Calculated properties

| crystal | symmetry | method | average volume per atom [A^3/atom] |
|---|---|---|---|
| ZnNi2Te3 | P21/m | r²SCAN+rVV10 | 21.6 |